DFT results

DFT-PBEsol predicts that a (010)-oriented surface of Zn2HfTiN4 (Pc) has an E_vac − E_VBM of 4.86 eV.